Relaxed structures from a DFT study of N on O's site near the interface of amorphous Al2O3 on amorphous In3GaZn2O8

They can include metastable forms and reference structures, such as a clean host or a free molecule. Learned potentials proposed many of the starting structures, and made any amorphous part.

A periodic cell (Al52Ga10In30NO157Zn20, charge +2, net moment 1 μB), relaxed in r2SCAN:
270
Lattice="11 0 0 0 11 0 0 0 26.1985" pbc="T T T"
O 0.349 10.131 0.208
O 7.535 9.473 0.265
In 8.24 3.522 0.368
In 2.532 3.782 0.597
O 5.543 7.142 0.56
Zn 6.893 0.229 0.814
Zn 3.551 0.405 0.782
O 9.264 5.189 0.941
Ga 5.724 5.268 1.026
O 5.975 3.212 1.149
In 3.492 7.486 1.095
In 9.405 9.167 1.096
O 1.353 7.787 1.171
O 3.85 5.235 1.412
In 0.112 6.085 1.402
Zn 0.036 2.517 1.588
O 9.174 2.279 1.719
O 3.283 9.72 1.725
O 3.292 2.1 1.923
Zn 1.349 9.769 1.953
O 1.047 4.042 2.272
O 9.459 7.522 2.407
O 5.843 0.151 2.455
O 0.864 0.877 2.55
Zn 8.484 5.752 2.639
O 8.864 10.571 2.586
O 6.557 5.659 2.715
In 5.327 2.165 2.801
O 3.997 7.299 3.156
Zn 4.107 5.205 3.396
Ga 10.344 0.18 3.485
Ga 2.33 1.613 3.476
Zn 8.871 2.799 3.528
In 4.317 9.527 3.54
O 0.594 6.578 3.624
O 0.252 9.513 3.628
O 7.172 2.022 3.942
O 9.463 4.574 3.987
Ga 10.214 7.796 4.109
In 7.281 10.76 4.141
O 4.703 3.562 4.233
O 6.18 8.982 4.197
O 3.528 0.421 4.268
In 0.662 4.501 4.312
Zn 2.349 7.183 4.252
In 6.426 6.938 4.489
O 10.069 1.578 4.613
O 2.667 5.353 4.826
O 1.782 2.635 4.927
O 8.552 7.195 5.014
O 2.987 8.761 5.204
Zn 1.223 9.551 5.349
In 6.324 2.905 5.634
O 6.867 5.022 5.623
O 8.832 10.24 5.594
O 10.865 8.183 5.899
Zn 4.281 0.534 6.032
O 6.32 0.557 5.971
In 8.965 5.098 6.011
In 3.18 3.942 6.17
O 0.105 4.888 6.321
O 5.272 7.045 6.264
In 9.193 1.124 6.459
Zn 1.22 1.654 6.561
O 4.499 2.398 6.639
O 8.184 3.025 6.752
In 8.874 8.48 6.814
O 1.343 10.719 6.84
Zn 0.413 6.643 7.023
In 3.928 8.297 7.096
Zn 5.908 5.535 7.239
O 9.392 6.521 7.641
O 4.32 10.33 7.606
O 10.681 1.805 7.69
O 2.111 2.996 7.805
O 1.822 7.85 7.863
O 4.212 4.802 7.992
In 6.434 10.802 7.958
O 7.253 8.834 8.09
Ga 1.001 9.585 8.21
O 8.331 0.641 8.342
In 4.015 2.581 8.707
In 7.766 2.827 8.826
O 10.229 9.301 8.791
O 5.95 1.771 8.946
O 6.869 4.864 8.864
In 0.409 3.105 9.087
Zn 8.624 5.707 9.191
O 4.456 8.076 9.263
O 9.481 3.961 9.718
Zn 2.321 7.596 9.768
In 3.927 10.164 9.824
O 3.203 1.111 9.94
In 4.895 5.34 9.911
O 1.797 9.736 9.892
In 9.425 0.145 10.005
In 6.648 8.296 10.021
O 6.033 10.336 10.197
Ga 10.181 8.164 10.316
O 8.57 7.245 10.424
O 10.879 1.496 10.56
O 4.502 3.442 10.643
O 0.57 7.046 10.639
O 1.458 3.882 10.722
O 8.043 1.697 10.826
Zn 1.552 0.558 10.851
Zn 6.077 1.365 10.87
O 3.239 6.385 10.983
O 6.139 6.465 11.15
O 9.805 9.598 11.485
Ga 2.988 3.081 11.594
In 9.338 3.047 11.651
In 1.47 5.612 11.923
O 3.728 9.51 12.01
Zn 8.011 6.403 12.156
In 4.6 7.482 12.187
O 2.341 1.566 12.398
O 5.398 1.244 12.649
O 6.298 8.652 12.556
O 8.339 4.587 12.765
Zn 5.424 10.359 12.834
O 2.865 4.352 12.942
Ga 9.987 9.04 13.25
O 10.413 2.552 13.326
O 0.765 10.537 13.275
O 8.713 7.668 13.49
In 2.358 9.076 13.483
Ga 1.168 1.853 13.706
O 0.248 5.456 13.682
O 0.546 8.06 13.655
O 3.518 7.281 13.904
Ga 5.95 2.015 14.185
O 5.812 3.873 14.15
Zn 4.08 4.721 14.257
O 7.795 2.308 14.443
Al 10.724 3.956 14.388
Al 7.626 4.159 14.356
N 1.005 0.135 14.5
In 7.077 8.466 14.527
O 6.299 10.407 14.684
Al 0.504 6.775 14.834
O 9.461 9.969 14.828
O 1.165 3.152 14.967
In 9.114 1.019 15.41
O 9.362 4.348 15.422
O 7.267 5.662 15.398
O 2.874 9.24 15.514
Al 3.592 7.514 15.783
O 5.283 1.573 15.912
O 1.861 6.601 15.896
O 10.145 7.148 15.903
O 5.586 7.645 15.907
O 4.079 5.685 15.955
Al 8.842 5.984 16.188
Al 6.088 0.021 16.303
Al 9.74 8.888 16.281
Al 1.763 10.391 16.277
O 3.025 3.445 16.528
Al 5.774 5.818 16.469
O 8.062 8.367 16.577
O 10.417 2.036 16.677
Al 1.302 2.617 16.711
Al 2.381 5.088 16.71
O 2.043 1.024 16.796
O 7.771 0.285 16.859
O 0.231 9.635 16.942
Al 4.558 2.794 17.033
O 0.586 4.306 17.143
O 5.743 4.124 17.283
Al 9.765 3.59 17.369
O 5.415 9.791 17.367
Al 6.514 8.267 17.471
O 8.819 5.147 17.739
O 8.042 2.791 17.798
O 3.704 7.712 17.763
O 6.563 6.435 17.985
O 2.541 10.152 18.143
Al 7.24 4.31 18.213
Al 7.868 1.158 18.406
Al 4.046 9.324 18.364
O 4.188 1.867 18.463
O 2.485 5.31 18.452
Al 2.502 1.012 18.719
O 1.407 2.509 18.71
Al 0.768 9.565 18.696
Al 2.658 6.941 18.977
Al 1.044 4.363 19.089
O 6.427 0.548 19.209
O 10.175 3.451 19.2
O 1.264 7.955 19.179
O 6.816 8.57 19.22
O 10.099 9.068 19.312
O 9.308 0.836 19.371
O 0.788 0.181 19.518
Al 10.855 1.814 19.525
O 10.982 5.733 19.509
Al 7.159 6.843 19.7
O 7.445 4.64 19.932
Al 4.998 1.456 20.016
Al 9.371 5.017 19.971
Al 10.595 7.413 19.963
O 8.852 6.789 20.065
O 4.487 9.293 20.128
Al 6.336 9.953 20.332
Al 9.422 10.325 20.309
O 3.274 0.779 20.424
O 3.409 6.766 20.55
O 5.891 6.361 20.847
O 1.819 4.269 20.862
O 5.829 2.769 20.976
O 7.922 10.218 21.117
O 0.429 1.89 21.239
Al 6.071 4.597 21.314
Al 4.802 7.718 21.332
O 5.486 0.289 21.419
Al 0.935 0.181 21.467
O 1.988 9.765 21.528
Al 3.723 10.361 21.546
Al 2.906 5.466 21.62
O 9.747 4.661 21.686
O 0.069 7.417 21.672
O 10.381 10.417 21.752
O 6.165 8.739 21.947
Al 1.35 3.077 22.081
O 4.327 4.556 22.187
Al 6.43 1.607 22.307
Al 1.634 8.142 22.408
O 8.109 2.185 22.634
Al 0.086 5.742 22.559
O 3.607 8.348 22.564
Al 7.521 9.54 22.7
O 7.125 4.797 22.813
O 1.88 6.311 22.771
Al 8.687 3.914 22.878
O 2.747 2.399 22.975
O 0.638 4.051 23.305
O 3.911 10.89 23.346
O 0.982 0.422 23.427
Al 4.113 3.384 23.502
O 8.964 8.889 23.506
Al 10.429 10.014 23.457
O 6.977 0.06 23.589
O 5.545 2.349 23.69
Al 2.603 0.881 23.896
O 0.714 8.809 23.879
O 10.013 5.889 23.974
O 5.006 6.475 23.958
Al 6.527 5.754 24.206
Al 4.122 7.923 24.197
Al 8.472 1.461 24.259
Al 5.356 10.8 24.383
O 9.247 3.357 24.522
Al 9.273 7.373 24.476
O 9.793 0.332 24.579
O 7.555 7.087 24.831
O 5.38 9.088 24.805
Al 10.941 4.05 24.914
O 3.983 3.409 25.28
O 2.801 8.065 25.336
Al 0.464 0.707 25.379
O 6.541 4.594 25.547
O 2.282 0.757 25.581
Al 5.649 2.595 25.595
Al 1.007 8.453 25.642
O 7.415 1.777 25.659
O 0.344 2.454 25.822
Al 6.546 8.198 25.811
O 5.14 0.769 25.856
O 10.248 7.826 25.866
O 1.018 5.03 25.953

A periodic cell (Al52Ga10In30NO157Zn20, charge +1), relaxed in r2SCAN:
270
Lattice="11 0 0 0 11 0 0 0 26.1985" pbc="T T T"
O 7.544 9.475 0.244
O 0.35 10.066 0.204
In 8.239 3.532 0.417
In 2.56 3.757 0.638
O 5.532 7.15 0.603
Zn 6.979 0.247 0.847
Zn 3.609 0.353 0.797
O 9.223 5.207 0.996
Ga 5.728 5.267 1.055
In 3.469 7.46 1.107
In 9.402 9.113 1.085
O 5.985 3.202 1.159
O 1.322 7.729 1.154
O 3.851 5.225 1.419
In 0.099 6.024 1.427
Zn 0.055 2.445 1.617
O 9.19 2.259 1.72
O 3.274 9.676 1.737
O 3.29 2.059 1.908
Zn 1.341 9.725 1.961
O 1.031 4.015 2.263
O 5.847 0.129 2.432
O 9.447 7.505 2.413
O 0.863 0.813 2.548
O 8.84 10.549 2.547
Zn 8.456 5.753 2.71
In 5.328 2.135 2.801
O 6.527 5.649 2.752
O 3.941 7.273 3.171
Zn 4.116 5.204 3.422
Ga 10.317 0.124 3.483
Ga 2.332 1.567 3.464
Zn 8.867 2.759 3.542
O 0.57 6.539 3.625
O 0.23 9.466 3.619
In 4.28 9.477 3.575
O 7.162 1.992 3.942
O 9.438 4.537 4.013
Ga 10.186 7.757 4.127
O 4.703 3.543 4.202
O 6.153 8.941 4.197
In 7.254 10.723 4.152
O 3.543 0.401 4.263
In 0.642 4.466 4.323
Zn 2.314 7.149 4.3
O 10.046 1.524 4.596
In 6.404 6.91 4.572
O 2.653 5.317 4.829
O 1.763 2.611 4.871
O 8.531 7.159 5.017
O 2.949 8.748 5.22
Zn 1.176 9.517 5.36
In 6.304 2.907 5.628
O 8.824 10.191 5.569
O 6.831 5.028 5.681
O 10.836 8.139 5.901
Zn 4.281 0.548 6.043
O 6.312 0.515 5.971
In 8.946 5.037 6.057
In 3.14 3.919 6.192
O 0.1 4.875 6.319
O 5.174 6.995 6.3
In 9.15 1.076 6.457
Zn 1.169 1.615 6.492
O 4.507 2.414 6.62
O 8.133 2.989 6.732
O 1.212 10.691 6.84
In 8.855 8.45 6.853
Zn 0.378 6.61 7.062
In 3.887 8.312 7.137
Zn 5.851 5.514 7.32
O 10.617 1.972 7.518
O 9.352 6.474 7.65
O 4.265 10.36 7.622
O 2.112 2.861 7.717
O 1.79 7.812 7.853
O 7.165 8.805 8.042
In 6.402 10.809 7.992
O 4.161 4.76 8.083
Ga 0.934 9.521 8.2
O 8.334 0.594 8.357
In 3.972 2.603 8.716
In 7.76 2.803 8.832
O 10.176 9.21 8.772
O 5.917 1.756 8.893
O 6.83 4.845 8.908
In 0.37 3.066 9.062
Zn 8.627 5.64 9.238
O 4.354 8.122 9.289
O 9.441 3.891 9.685
Zn 2.285 7.515 9.774
O 1.794 9.729 9.836
In 3.919 10.181 9.865
In 6.572 8.262 9.985
In 9.263 0.096 10.124
O 3.239 1.155 10.076
In 4.862 5.225 10.052
O 6.026 10.315 10.215
Ga 10.168 8.08 10.305
O 10.81 1.412 10.382
O 1.868 3.708 10.357
O 8.511 7.242 10.396
O 0.528 6.908 10.538
Zn 1.442 0.512 10.637
O 4.661 3.281 10.738
O 7.932 1.688 10.837
Zn 5.949 1.634 10.911
O 3.209 6.321 11.005
O 6.025 6.536 11.151
O 9.853 9.549 11.483
Ga 3.034 2.739 11.582
In 9.231 2.963 11.79
In 1.444 5.292 11.754
Zn 7.882 6.398 12.1
O 3.679 9.606 12.075
In 4.44 7.59 12.204
O 2.056 1.266 12.384
O 10.945 3.834 12.404
O 8.04 4.564 12.605
O 6.241 8.657 12.568
O 5.273 1.304 12.716
Zn 5.556 10.429 12.793
O 2.875 4.074 12.858
O 9.928 1.426 13.25
Ga 9.893 9.018 13.263
O 8.682 7.609 13.458
In 2.329 10.036 13.537
Ga 0.717 1.729 13.557
O 0.673 5.89 13.712
O 0.672 8.63 13.733
Zn 4.015 4.996 14.034
O 3.714 6.988 13.974
Al 10.906 4.377 14.072
Ga 5.831 2.191 14.212
O 5.699 4.034 14.202
Al 7.57 4.262 14.287
O 7.658 2.464 14.527
In 7.056 8.441 14.524
O 6.337 10.399 14.66
N 1.131 0.291 14.849
O 0.895 3.114 14.753
Al 0.76 7.196 14.815
O 9.393 9.945 14.809
O 9.442 4.557 15.034
In 9.142 1.091 15.184
O 7.293 5.723 15.388
O 2.966 9.221 15.474
O 10.237 7.283 15.794
Al 3.653 7.506 15.757
O 1.992 1.007 15.932
O 5.239 1.577 15.923
O 5.601 7.642 15.944
Al 8.976 6.02 15.992
O 1.922 6.757 16.033
O 4.066 5.67 16.079
Al 6.157 0.067 16.248
Al 9.729 8.95 16.256
Al 1.819 10.271 16.32
Al 5.782 5.789 16.429
Al 1.226 2.628 16.469
O 2.945 3.4 16.471
O 8.081 8.386 16.601
O 10.405 2.042 16.663
Al 2.408 5.12 16.684
O 7.836 0.376 16.775
Al 4.527 2.828 17.007
O 0.26 9.64 16.997
O 0.616 4.31 17.093
O 5.772 4.098 17.268
Al 9.817 3.58 17.368
O 5.495 9.848 17.352
Al 6.527 8.26 17.463
O 8.904 5.156 17.558
O 3.728 7.838 17.797
O 8.112 2.858 17.856
O 6.599 6.389 17.98
O 2.633 10.452 18.014
Al 7.294 4.404 18.133
Al 7.937 1.195 18.332
Al 4.085 9.454 18.309
O 2.496 5.339 18.44
O 4.187 1.923 18.501
O 1.425 2.349 18.514
Al 0.703 9.599 18.731
Al 2.68 6.993 18.93
Al 2.584 1.076 18.968
Al 1.049 4.397 19.011
O 6.497 0.597 19.18
O 10.297 3.477 19.182
O 1.31 8.041 19.198
O 6.792 8.551 19.227
O 9.362 0.842 19.349
O 10.087 9.095 19.351
Al 10.907 1.797 19.475
O 0.015 5.781 19.471
O 0.858 0.151 19.596
Al 7.183 6.82 19.682
O 7.507 4.711 19.881
Al 5.117 1.525 20.017
Al 9.415 5.036 19.956
Al 10.606 7.441 19.96
O 8.884 6.808 20.052
O 4.478 9.401 20.1
Al 6.354 9.989 20.291
Al 9.43 10.365 20.334
O 3.424 6.789 20.512
O 3.345 0.89 20.553
O 1.849 4.244 20.804
O 5.917 6.384 20.858
O 5.926 2.821 20.989
O 7.927 10.219 21.109
O 0.487 1.901 21.2
Al 6.131 4.63 21.317
Al 4.802 7.743 21.288
O 5.562 0.348 21.404
Al 0.943 0.195 21.55
O 9.814 4.636 21.632
Al 2.922 5.467 21.561
O 2.044 9.811 21.578
Al 3.784 10.421 21.569
O 0.085 7.455 21.665
O 10.379 10.444 21.788
O 6.122 8.786 21.935
Al 1.369 3.099 22.068
O 4.346 4.576 22.162
Al 6.501 1.657 22.346
Al 1.662 8.157 22.397
Al 0.073 5.759 22.529
O 3.612 8.3 22.568
O 8.165 2.273 22.703
O 1.868 6.286 22.722
Al 7.485 9.567 22.686
O 7.163 4.85 22.828
O 2.76 2.451 23.006
Al 8.792 4.08 22.973
O 0.621 4.048 23.306
O 3.965 10.921 23.341
O 1.029 0.478 23.435
Al 4.138 3.437 23.512
O 8.914 8.879 23.487
Al 10.373 9.964 23.468
O 6.978 0.075 23.582
O 5.573 2.406 23.697
O 9.797 5.872 23.788
Al 2.659 0.915 23.908
O 0.711 8.818 23.868
O 4.963 6.418 24.035
Al 6.512 5.75 24.233
Al 4.114 7.892 24.206
Al 8.565 1.537 24.295
Al 9.201 7.356 24.443
Al 5.387 10.794 24.402
O 9.824 0.315 24.581
O 9.329 3.351 24.599
O 5.361 9.076 24.813
O 7.507 7.097 24.856
Al 0.059 3.856 24.952
O 3.989 3.401 25.296
O 2.781 8.026 25.331
Al 0.53 0.608 25.367
O 2.342 0.636 25.576
Al 5.671 2.596 25.6
O 6.557 4.591 25.568
Al 0.991 8.406 25.633
O 7.454 1.786 25.668
O 10.229 7.776 25.802
Al 6.52 8.206 25.844
O 5.174 0.775 25.857
O 0.439 2.337 25.852
O 1.003 4.964 25.949

A periodic cell (Al52Ga10In30NO157Zn20, charge +1), relaxed in r2SCAN:
270
Lattice="11 0 0 0 11 0 0 0 26.1985" pbc="T T T"
O 7.542 9.458 0.247
O 0.352 10.052 0.207
In 8.233 3.515 0.428
In 2.561 3.752 0.64
O 5.537 7.135 0.609
Zn 3.598 0.35 0.8
Zn 6.976 0.229 0.857
O 9.225 5.191 1.002
Ga 5.728 5.252 1.059
In 3.474 7.451 1.114
In 9.401 9.106 1.092
O 5.977 3.182 1.164
O 1.326 7.715 1.159
O 3.851 5.217 1.425
In 0.099 6.013 1.433
Zn 0.056 2.447 1.622
O 9.19 2.253 1.735
O 3.272 9.671 1.739
O 3.284 2.057 1.908
Zn 1.339 9.716 1.964
O 1.03 4.016 2.274
O 5.844 0.123 2.44
O 9.447 7.494 2.415
O 8.834 10.547 2.548
O 0.861 0.814 2.553
Zn 8.452 5.747 2.71
In 5.319 2.125 2.813
O 6.525 5.636 2.756
O 3.954 7.268 3.178
Zn 4.116 5.198 3.427
Ga 10.311 0.129 3.482
Ga 2.326 1.575 3.469
Zn 8.865 2.767 3.553
O 0.575 6.543 3.635
O 0.219 9.467 3.611
In 4.286 9.489 3.573
O 7.16 1.994 3.951
O 9.438 4.544 4.024
Ga 10.182 7.755 4.13
O 4.698 3.537 4.21
O 6.155 8.947 4.197
In 7.251 10.729 4.163
O 3.557 0.422 4.259
In 0.642 4.473 4.338
Zn 2.324 7.153 4.305
O 10.05 1.529 4.6
In 6.394 6.917 4.569
O 2.656 5.321 4.84
O 1.763 2.619 4.88
O 8.521 7.167 5.019
O 2.959 8.763 5.209
Zn 1.175 9.512 5.346
In 6.303 2.916 5.635
O 8.819 10.207 5.577
O 6.817 5.038 5.683
O 10.829 8.149 5.896
O 6.297 0.523 5.979
Zn 4.266 0.571 6.051
In 8.937 5.06 6.061
In 3.142 3.928 6.207
O 0.098 4.88 6.34
O 5.178 7.031 6.312
In 9.145 1.095 6.459
Zn 1.173 1.614 6.491
O 4.51 2.43 6.645
O 8.141 3.009 6.735
O 1.26 10.695 6.812
In 8.846 8.471 6.858
Zn 0.373 6.63 7.069
In 3.887 8.354 7.141
Zn 5.839 5.538 7.318
O 10.637 1.897 7.563
O 9.348 6.5 7.645
O 2.112 2.859 7.729
O 4.24 10.409 7.654
O 1.794 7.85 7.837
In 6.38 10.835 8.008
O 4.154 4.776 8.091
O 7.162 8.838 8.063
Ga 0.942 9.557 8.188
O 8.304 0.638 8.354
In 3.959 2.622 8.746
O 10.177 9.252 8.741
In 7.753 2.831 8.843
O 5.902 1.78 8.921
O 6.835 4.865 8.896
In 0.363 3.089 9.053
Zn 8.636 5.66 9.238
O 4.322 8.161 9.295
O 9.448 3.912 9.652
Zn 2.319 7.529 9.747
O 1.776 9.809 9.83
In 3.9 10.221 9.899
In 4.899 5.236 10.049
In 6.577 8.301 10.014
In 9.25 0.136 10.098
O 3.194 1.214 10.207
O 6.01 10.348 10.222
Ga 10.175 8.118 10.277
O 10.768 1.483 10.435
O 1.861 3.692 10.371
O 8.525 7.264 10.382
O 0.553 6.961 10.47
Zn 1.36 0.527 10.705
O 4.675 3.309 10.751
Zn 5.98 1.696 10.946
O 7.952 1.725 10.864
O 3.23 6.316 10.996
O 6.035 6.562 11.139
O 9.784 9.586 11.438
Ga 3.038 2.706 11.57
In 1.466 5.337 11.723
In 9.298 2.973 11.81
Zn 7.924 6.397 12.076
O 3.706 9.602 12.056
In 4.437 7.584 12.211
O 10.886 4.07 12.372
O 1.946 1.114 12.533
O 7.98 4.554 12.53
O 6.235 8.668 12.542
O 5.29 1.321 12.733
Zn 5.574 10.445 12.791
O 2.839 3.99 12.864
Ga 9.847 9.08 13.23
O 10.045 1.514 13.349
O 8.668 7.646 13.437
In 2.349 10.132 13.48
O 0.758 6.132 13.634
O 0.645 8.851 13.632
Ga 0.797 1.833 13.791
Al 10.938 4.635 14.026
Zn 3.994 4.938 14.012
O 3.758 6.918 13.982
Ga 5.841 2.224 14.225
O 5.705 4.059 14.209
Al 7.601 4.324 14.245
O 7.674 2.518 14.498
In 6.99 8.362 14.502
O 6.316 10.341 14.671
O 0.901 3.385 14.773
Al 0.949 7.422 14.819
O 9.377 10.011 14.792
O 9.428 4.741 14.903
O 2.85 0.409 15.132
In 9.08 1.127 15.18
O 7.277 5.78 15.351
O 2.478 8.85 15.385
N 1.388 0.884 15.457
O 10.317 7.381 15.728
Al 3.584 7.355 15.785
O 5.334 1.587 15.948
Al 8.988 6.139 15.952
O 1.889 6.546 16.035
O 5.545 7.608 15.959
O 4.062 5.564 16.098
Al 6.163 0.037 16.248
Al 9.719 8.989 16.21
Al 1.847 10.284 16.268
Al 1.17 2.598 16.428
Al 5.78 5.744 16.404
O 2.931 3.261 16.471
O 10.349 2.086 16.605
O 8.098 8.289 16.557
Al 2.388 4.987 16.697
O 7.84 0.34 16.786
Al 4.55 2.795 17.012
O 0.228 9.704 16.965
O 0.611 4.253 17.168
O 5.793 4.07 17.259
O 5.494 9.807 17.338
Al 9.823 3.587 17.408
Al 6.531 8.214 17.446
O 8.902 5.154 17.484
O 3.665 7.826 17.762
O 8.12 2.846 17.885
O 2.692 10.505 17.899
O 6.596 6.359 17.971
Al 7.309 4.404 18.114
Al 7.937 1.178 18.336
Al 4.075 9.43 18.289
O 4.203 1.922 18.518
O 1.4 2.275 18.497
O 2.51 5.273 18.454
Al 0.626 9.568 18.686
Al 2.601 1.056 18.945
Al 2.637 6.951 18.897
Al 1.043 4.364 19.034
O 1.274 8.024 19.147
O 6.498 0.566 19.18
O 10.289 3.444 19.218
O 6.799 8.522 19.21
O 9.37 0.807 19.341
O 10.041 9.058 19.338
Al 10.915 1.754 19.48
O 0.009 5.751 19.49
O 0.874 0.083 19.585
Al 7.179 6.787 19.678
O 7.511 4.699 19.872
Al 5.125 1.502 20.02
Al 9.412 5.008 19.993
Al 10.595 7.415 19.961
O 8.878 6.779 20.07
O 4.469 9.372 20.079
Al 6.353 9.957 20.282
Al 9.419 10.335 20.337
O 3.342 0.855 20.538
O 3.39 6.775 20.49
O 1.839 4.204 20.809
O 5.897 6.354 20.843
O 5.934 2.792 20.996
O 7.919 10.202 21.113
O 0.501 1.851 21.196
Al 6.121 4.604 21.316
Al 4.783 7.716 21.266
O 5.555 0.319 21.4
Al 0.955 0.142 21.53
Al 2.914 5.44 21.545
O 2.062 9.771 21.586
Al 3.792 10.402 21.561
O 9.809 4.608 21.66
O 0.094 7.428 21.659
O 10.386 10.402 21.777
O 6.115 8.758 21.912
Al 1.366 3.057 22.075
O 4.339 4.551 22.152
Al 6.496 1.624 22.357
Al 1.669 8.121 22.401
Al 0.077 5.731 22.543
O 3.617 8.245 22.57
O 8.161 2.241 22.713
O 1.869 6.248 22.723
Al 7.474 9.538 22.686
O 7.159 4.827 22.828
O 2.764 2.418 23.006
Al 8.776 4.037 22.981
O 0.621 4.01 23.312
O 3.963 10.887 23.34
O 1.024 0.438 23.43
Al 4.134 3.417 23.514
O 8.913 8.861 23.485
Al 10.381 9.945 23.465
O 6.964 0.048 23.581
O 5.57 2.387 23.701
O 9.819 5.859 23.812
Al 2.654 0.879 23.902
O 0.709 8.785 23.87
O 4.959 6.371 24.058
Al 6.516 5.725 24.24
Al 4.117 7.852 24.21
Al 8.565 1.514 24.308
Al 9.208 7.343 24.449
Al 5.379 10.763 24.408
O 9.823 0.292 24.581
O 9.32 3.331 24.606
O 5.366 9.043 24.805
O 7.51 7.077 24.854
Al 0.051 3.843 24.957
O 3.989 3.387 25.298
O 2.784 8.008 25.335
Al 0.526 0.593 25.371
O 2.337 0.624 25.573
Al 5.665 2.572 25.605
O 6.566 4.571 25.577
Al 0.992 8.389 25.637
O 7.451 1.762 25.677
O 10.227 7.768 25.813
Al 6.525 8.185 25.846
O 5.167 0.751 25.858
O 0.426 2.321 25.857
O 1 4.947 25.954
